compound  symmetry  system  theory  result
rhombohedral ordered Cd₀.₅Zn₀.₅Te  No. 160  biaxial ε∥ = -1%, (0001) plane  PET-OMat-S (machine-learned potential)  energy relative to the unstrained cell 1.524 meV/atom; mean in-plane stress, positive in tension -0.758 GPa
trigonal Ga₃NAs₂  No. 156  uniaxial strain ε = +1% along [0001]  MACE-MPA-0 (machine-learned potential)  energy relative to the unstrained cell 0.713 meV/atom; uniaxial stress, positive in tension 1.161 GPa
orthorhombic ordered SnS₀.₅Se₀.₅  No. 25  biaxial ε∥ = +1%, (001) plane  PBE+rVV10L  energy relative to the unstrained cell 1.546 meV/atom; mean in-plane stress, positive in tension 0.962 GPa
rhombohedral InGaNAs  No. 160  uniaxial strain ε = -1% along [0001]  SevenNet-l3i5 (machine-learned potential)  energy relative to the unstrained cell 0.686 meV/atom; uniaxial stress, positive in tension -1.146 GPa
chalcopyrite CuInTe₂  -  biaxial ε∥ = -0.75%, (100) plane  DFT (PBEsol)  energy relative to the unstrained cell 0.653 meV/atom; mean in-plane stress, positive in tension -0.443 GPa
orthorhombic W₂MoSi₆  No. 21  biaxial ε∥ = -1.2%, (100) plane  DFT (PBEsol)  energy relative to the unstrained cell 6.609 meV/atom; mean in-plane stress, positive in tension -6.791 GPa
tetragonal ordered Sc₀.₅Ga₀.₅N  No. 123  biaxial ε∥ = +1.5%, (001) plane  PET-OMat-S (machine-learned potential)  energy relative to the unstrained cell 5.081 meV/atom; mean in-plane stress, positive in tension 4.818 GPa
wurtzite MgO  -  uniaxial strain ε = -2.4% along [1-100]  MACE-MPA-0+D3(BJ) (machine-learned potential)  energy relative to the unstrained cell 2.698 meV/atom; uniaxial stress, positive in tension -3.006 GPa
monoclinic InGa₅P₃As₃  No. 6  uniaxial strain ε = -4.5% along [100]  GFN1-xTB (tight binding)  energy relative to the unstrained cell 12.85 meV/atom; uniaxial stress, positive in tension -3.882 GPa
monoclinic Ta₅NbN₆  No. 8  uniaxial strain ε = +2% along [100]  DFT (PBEsol)  energy relative to the unstrained cell 6.128 meV/atom; uniaxial stress, positive in tension 8.610 GPa
hexagonal ZnTe  No. 186  +3% (0001) biaxial strain, out-of-plane dimension fixed  DFT (PBEsol)  energy relative to the unstrained cell 17.05 meV/atom; mean in-plane stress, positive in tension 3.162 GPa
monoclinic ordered Cd₀.₅Hg₀.₅Se₀.₇₅Te₀.₂₅  No. 6  +4.5% [100]/[001] shear strain  MACE-MPA-0 (machine-learned potential)  energy relative to the unstrained cell 2.355 meV/atom; shear stress 0.520 GPa